r2SCAN run on MgZr5Ru6 (Immm), (100) facet finished: E_vac − EF = 4.16 eV